Calculated properties

crystal	symmetry	case	theory	remark	result
the third transition state in the aqueous cleavage of the Si-O bond of Si(OH)F2-OSiH3 (a cluster model of SiO2) by HF	-	no further explicit waters, etchant at 1 mol/L, associative path; at this point: Si-O breaks	ωB97M-V/SMD//B3LYP-D4	-	Si–O(leaving group) Wiberg bond index 0.14; net atomic charge of the silicon centre from intrinsic atomic orbitals 2.10 e; intrinsic atomic orbital (IAO) charge of the departing oxygen -0.86 e
dissociation of adsorbed Si2Cl6 into 2 adsorbed SiCl3 on the Si-terminated CoSi2(111) surface precovered with 8.1 Cl per nm²	-	1.12 nm² surface supercell	harmonic transition-state theory on r2SCAN+rVV10//rev-vdW-DF2	the same calculation in rev-vdW-DF2 missed its lab check on clean surfaces' barriers; the surface itself rearranges; the barrier may be too high, as the path starts above the reactants' lowest state; the layer rearranges into a higher form than its reference, and a lower one may exist; only an estimate, as no saddle converged; may be too fast, as any rise to the separated fragments isn't counted; further bonds break past the saddle	base-10 logarithm of the forward reaction rate constant in s⁻¹ at 200 °C -53.6; base-10 logarithm of the forward reaction rate constant in s⁻¹ at 300 °C -42.1; base-10 logarithm of the forward reaction rate constant in s⁻¹ at 400 °C -34.1
hexagonal Ru	P63/mmc	Al_Ru–P_Ru defect pair, 96-site supercell, pair separation 3.81 Å, lattice-site separation 3.79 Å, 4 common host neighbors	RPBE on rescaled r2SCAN geometries	the same calculation in r2SCAN missed its lab check on indium's pairs in Cu and Ag; the interaction reaches far, so further shells and periodic images may matter	pair binding energy (positive when binding is favorable) -0.004 eV
amorphous gallium zinc oxide (2:1 Ga:Zn) with one O replaced by N	-	O site with Ga–O bonds of 1.94 and 2.13 Å and Zn–O bonds of 1.97 and 1.98 Å before substitution	r2SCAN	a learned potential made the glass; not checked against measurements, and a related check on crystals missed; a single hole may be bound too weakly; one site in one model; includes a lasting rearrangement of the glass	trap depth Ec − Et (0/+1) 1.23 eV; trap level Et − Ev (0/+1) 0.62 eV
lone Co adatom at a square-microfaceted A step on Rh(111)	-	-	transition-state theory on r2SCAN+rVV10 with PBEsol's prefactor	this method missed its lab check on barriers; the slab's magnetism may be an artefact	terrace diffusion hop rate per path at 25 °C 1.5e+10 s⁻¹; terrace diffusion hop rate per path at 100 °C 4.5e+10 s⁻¹; terrace diffusion hop rate per path at 250 °C 1.5e+11 s⁻¹
low quartz (SiO2)	-	Hg replacing Si, charge -1, spin 1/2, about C2 symmetry, nucleus: Hg with 4 O at 1.98 to 2.20 Å, part of the defect and with the most spin	r2SCAN on HSE06 geometries	-	integrated spin magnetization in the atom's Voronoi volume 0.225 electrons
alpha-Al2O3	-	F–Hf complex (F_{O}–Hf_{Al}), charge -1, spin 1/2, about C1 symmetry, nucleus: Al with 5 O at 1.89 to 2.05 Å, 3.05 Å from the atom with the most spin	HSE06	-	²⁷Al CQ -9.78 MHz; quadrupole asymmetry parameter 0.21; integrated spin magnetization in the atom's Voronoi volume -0.007 electrons; s-orbital spin population in the atom's PAW sphere -0.010 electrons; l = 1 component of the spin population in the atom's PAW sphere -0.006 electrons; d-projected spin magnetization within the atom's PAW sphere 0.001 electrons
β-Si3N4(0001) slab with 6.0 NH2 and 6.0 NH surface sites per nm²	-	reaction N-SiH2(NHtBu)* + NH2 → N-SiH(NHtBu)* + NH3 (hydrogen abstraction by a radical; following N-H* + SiH2(NHtBu)2 → N-SiH2(NHtBu)* + tBuNH2; the grafted Si is bonded to one NH of the surface), 1.50 nm² surface cell	transition-state theory on HSE06-D3(BJ)//r2SCAN+rVV10 with a CCSD(T) cluster correction	not checked against measurements	log10 of the barrier-crossing rate in s⁻¹ per vacant site from the gas phase at 100 °C and 1 Torr 2.1; log10 of the barrier-crossing rate in s⁻¹ per vacant site from the gas phase at 200 °C and 1 Torr 2.3; log10 of the barrier-crossing rate in s⁻¹ per vacant site from the gas phase at 300 °C and 1 Torr 2.5; log10 of the barrier-crossing rate in s⁻¹ per vacant site from the gas phase at 400 °C and 1 Torr 2.6; log10(kf/s⁻¹) at 100 °C starting from the adsorbed pre-reaction complex 9.2; log10(kf/s⁻¹) at 200 °C starting from the adsorbed pre-reaction complex 9.8
non-crystalline In–Ga–Zn oxide with [In]:[Ga]:[Zn] = 1:4:1	-	In atom (bonded to 5 O; 3.07 Å from the defect) at interstitial H (charge +1; as a hydroxyl; nearest metals Ga at 2.4 Å, Ga at 2.4 Å, Ga at 2.7 Å, In at 3.1 Å and Ga at 3.1 Å)	HSE06 on r2SCAN geometries	such values missed their lab check, which had only other elements; a learned potential made the glass	¹¹⁵In quadrupolar coupling constant C_Q 159 MHz
HCOOH adsorbed on GaN(0001), with NH2 on three in four of the top Ga atoms and NH3 on the rest	-	coverage 0.95 per nm², reacted: split into CHO2 (unbound) and H (on N), 1 O-H bond opened	RPBE-D3//r2SCAN+rVV10	not checked against measurements; the slab has an unscreened polarization field; other products may be lower	reactive adsorption energy E_ads vs. gas-phase adsorbate (more negative = stronger binding) -0.78 eV
Si dangling bond (backed by one Ge, one O and one Si) near the interface of HfO2/SiO2 on Si0.5Ge0.5(001) strained to Si	-	0.4 Å into the Si0.5Ge0.5 from interface 4, the lower (001) face of Si0.5Ge0.5 against SiO2, total charge 0, reaction: Si• + H2O → Si-OH + H	RPBE	one path at one site in one model; the released atom ends up bonded, not free; not checked against measurements	reaction energy -0.11 eV
reactant complex of the gas-phase oxidative addition CuCp + CH3OH → CuH(CH3O)Cp	-	calculated as a singlet	PW6B95-D3(BJ)//ωB97X-D3(BJ)	not checked against measurements	298 K enthalpy referenced to the isolated reactants -80.3 kJ/mol